Simulation summary

- the gas-phase ion-pair formation e⁻ + CF3CF2CHF2 → CHF2CF2⁺ + CF3⁻ + e⁻, parent molecule: 1,1,1,2,2,3,3-heptafluoropropane: ωB97M-V//ωB97X-D3(BJ) (remark: not checked against measurements) 0 K thermochemical limit for the reaction 11.00 eV
- amorphous HfO$_{2}$ surface bearing 6.7 OH groups per nm², reaction [C5H7O2]* + Hf(OtBu)4 → OtBu* + [C5H7O2]Hf(OtBu)3* (Hf(OtBu)4 = tetrakis(tert-butoxo)hafnium) at a full inhibitor layer of acetylacetone (enol) (bound by Hacac + OH* → C5H7O2* + H2O; 3.3 per nm²), less one molecule per cell,, 1.19 nm² surface unit cell, gas-phase pressure of 10 Pa: transition-state theory on rev-vdW-DF2//r2SCAN+rVV10 (remark: not checked against measurements; an unconfirmed saddle; crowded by its periodic images; one patch of a glass that a learned potential made; the product can fall back, so it assumes a further step that takes 1 s; with estimated vibrations) log10(net TOF / s⁻¹) at 150 °C, without competing reactions -24.6, log10(net TOF / s⁻¹) at 250 °C, without competing reactions -23.9, log10(net TOF / s⁻¹) at 350 °C, without competing reactions -23.5
- amorphous indium gallium zinc oxide (In:Ga:Zn = 5:1:6 in atomic ratio) with interstitial hydrogen, hydroxyl form, q = -1, O bound to Zn/In at 2.03/2.16 Å, next-closest O to H 1.52 Å away: DFT (r2SCAN) (remark: a learned potential made the glass; this method's wavenumbers just missed their lab check) harmonic O-H stretching frequency 2660 cm^-1, interatomic distance of the O–H bond 1.018 Å, net charge on H by Bader partitioning 0.62 e
- amorphous Ta2O5 with 4.7 OH per nm², reaction O-H* + SiMe2(NMe2)2 → O-SiMe2(NMe2)* + HNMe2 (SiMe2(NMe2)2 = bis(dimethylamino)dimethylsilane), 1.27 nm² cell: rev-vdW-DF2//r2SCAN+rVV10 (remark: not checked against measurements; one patch of a glass that a learned potential made; the slab has a lower form) final-state energy with products adsorbed, relative to reactants at infinite separation -1.82 eV, reaction energy to the fully separated products, referenced to the separated reactants -1.18 eV, ΔE$_{rxn}$ (separated reactants → separated products, surface annealed) -1.59 eV, gaseous product desorption energy 0.64 eV
- gas-phase ion-pair formation e⁻ + WCl5(PMe3) → WCl5⁻ + PMe3⁺ + e⁻: PBE0-D3(BJ)//ωB97X-D3(BJ) (remark: not checked against measurements) 0 K thermochemical limit for the reaction 5.92 eV
- a-In–Ga–Zn–O with cation ratio In:Ga:Zn = 10:1:1, O atom (bonded to 4 In; 3.06 Å from the defect) at interstitial H (charge -1; as a hydroxyl; nearest metals Ga at 2.4 Å, In at 2.8 Å, In at 3.0 Å, In at 3.1 Å and In at 3.1 Å): LAK on r2SCAN geometries (remark: such values missed their lab check; a learned potential made the glass; metals trap two of the electrons, and in HSE06 such forms are almost never as stable as charge +1; includes a lasting rearrangement of the glass) electric quadrupole coupling constant C_Q of the O-17 nucleus 3.27 MHz
- hexagonal lanthanum(III) oxide, antimony atom occupying a lanthanum lattice site (Sb$_{La}$), lowest formation energy configuration for each q: DD-r2SCAN (remark: not checked against measurements) lowest principal value of the elastic dipole tensor for q = -2, E$_{F}$ = E$_{VBM}$ (positive = expansive) 8.9 eV, P$_{2}$ (principal elastic dipole components ordered P$_{1}$ ≤ P$_{2}$ ≤ P$_{3}$, positive = expansive), q = -2, E$_{F}$ = E$_{VBM}$ 17.2 eV, most positive principal value of the elastic dipole tensor for charge state -2, Fermi level pinned at the VBM (positive for an expansive defect) 22.7 eV
- the gas-phase insertion WOCl4 + SiH2 → WO(SiH2Cl)Cl3: PBE0-D3(BJ)//ωB97X-D3(BJ) (remark: the same calculation in ωB97M-V missed its lab check on transition metals' reaction enthalpies) ΔH$_{r}$(T = 298 K) -265.4 kJ mol⁻¹
- gas-phase dissociative electron attachment e⁻ + SnCl3(OiPr) → SnCl3⁻ + OiPr: r2SCAN-D4//ωB97X-D3(BJ) (remark: not checked against measurements) 0 K thermochemical limit for the reaction -1.06 eV
- H-covered AlN(000-1), reaction GaH(g) → GaH* (adsorption of a growth species), H on three top atoms in four, 1.00 nm² cell: HSE06-D3(BJ)//r2SCAN+rVV10 (remark: its k-points omit Γ, so the gap may be too wide) calculated gap of the thin slab with its surface states (before adsorption) 4.05 eV, highest occupied level of the slab (before adsorption, relative to vacuum) -4.80 eV, lowest unoccupied level of the slab (before adsorption, relative to vacuum) -0.75 eV, calculated gap of the thin slab with its surface states (with the molecule adsorbed) 2.71 eV, highest occupied level of the slab (with the molecule adsorbed, relative to vacuum) -4.74 eV, lowest unoccupied level of the slab (with the molecule adsorbed, relative to vacuum) -2.02 eV
- gaseous Ru(C6H6), name: (benzene)ruthenium: binary-encounter-Bethe (BEB) theory on Hartree-Fock orbitals with an ωB97M-V threshold (remark: not checked against measurements; Hartree-Fock's electronic state may differ from DFT's) electron collisional ionisation rate coefficient in a Maxwellian plasma with kT_e = 2 eV 2.2e-15 m³/s, electron collisional ionisation rate coefficient in a Maxwellian plasma with kT_e = 3 eV 1e-14 m³/s, electron collisional ionisation rate coefficient in a Maxwellian plasma with kT_e = 5 eV 4.3e-14 m³/s, electron collisional ionisation rate coefficient in a Maxwellian plasma with kT_e = 10 eV 1.7e-13 m³/s
- As dangling bond (backed by two Ga and one As) near the interface of Al2O3 on As-terminated GaAs(001), 1.6 Å into the GaAs from interface 2, the lower As-terminated (001) face of GaAs against Al2O3, total charge 0, reaction: As-H → bare As + H in a nearby bond: r2SCAN + transition-state theory with a kT/h prefactor (remark: one path at one site in one model; a route with other bond changes is lower; the bonds that change differ from those named; not checked against measurements) common logarithm of the forward rate coefficient in s⁻¹, with zero-point correction, at 125 °C -1.0, common logarithm of the forward rate coefficient in s⁻¹, with zero-point correction, at 400 °C 4.9, log10 of the reverse-reaction rate per second with zero-point vibrational energy correction, 125 °C -6.2, log10 of the reverse-reaction rate per second with zero-point vibrational energy correction, 400 °C 1.8
- β-Si$_{3}$N$_{4}$(10$\bar{1}$0) (NH$_{2}$: 4.5 nm⁻², NH: 4.5 nm⁻²), etch step (*N)3Si(NH2) + HF(g) → (*N)2SiF(NH2) + *NH (HF breaking the Si-N back bond, with a neighbouring group of the surface as the proton's relay), supercell cross-section 1.32 nm²: transition-state theory on rev-vdW-DF2//r2SCAN+rVV10 (remark: r2SCAN+rVV10 missed its lab check on barriers) log10 of the forward rate per vacant site (s⁻¹) from the gas at a reactant partial pressure of 1 Torr and 250 °C -7.0, log10 of the forward rate per vacant site (s⁻¹) from the gas at a reactant partial pressure of 1 Torr and 600 °C -3.1, log10 k (k in s⁻¹, reaction from the adsorbed state, 25 °C) -18.8, log10 k (k in s⁻¹, reaction from the adsorbed state, 250 °C) -5.2, log10 k (k in s⁻¹, reaction from the adsorbed state, 600 °C) 2.0
- free-standing (111) slab of nonpolar orthorhombic (Pbcn) Hf$_{0.5}$Zr$_{0.5}$O$_{2}$ with 5 cation layers, indexed with a = 4.9 Å, b = 5.7 Å, c = 5.2 Å, alternating Hf/Zr layers, coverage of 2 H$_{2}$O per 48 Å² surface cell on each side: LDA on r2SCAN+rVV10 geometries (remark: not checked against measurements; sensitive to the arrangement of H) absolute electrostatic potential energy difference between the vacuum regions on either side of the slab 0.15 eV
- α-cristobalite SiO2(101) with 4.9 single silanols per nm², reaction O-Hf(NEtMe)3* + glycol → O-Hf(NEtMe)2(OCH2CH2OH)* + HNEtMe (co-reactant's ligand exchange; following O-H* + Hf(NEtMe)4 → O-Hf(NEtMe)3* + HNEtMe; the grafted Hf is bonded to one O and one OH of the surface), 1.63 nm² cell: transition-state theory on HSE06-D3(BJ)//r2SCAN+rVV10 (remark: r2SCAN+rVV10 missed its lab check on barriers) log10 of the surface reaction rate constant in s⁻¹, starting from the adsorbed state, at 100 °C 9.6, log10 of the surface reaction rate constant in s⁻¹, starting from the adsorbed state, at 200 °C 10.2, log10 of the surface reaction rate constant in s⁻¹, starting from the adsorbed state, at 300 °C 10.6, log10 of the surface reaction rate constant in s⁻¹, starting from the adsorbed state, at 400 °C 10.8
- amorphous TiO$_{2}$ surface bearing 4.1 OH groups per nm², reaction HfCl4 → HfCl3* + Cl*, simulation cell cross-section 1.46 nm²: r2SCAN+rVV10 (remark: one patch of a glass that a learned potential made) Bader atomic charge of the O atom taking part in the reaction, at the transition state -1.26 e, Bader atomic charge of the Ti atom taking part in the reaction, at the transition state 2.31 e, Bader atomic charge of the Hf atom taking part in the reaction, at the transition state 2.55 e, Bader atomic charge of the Cl atom taking part in the reaction, at the transition state -0.62 e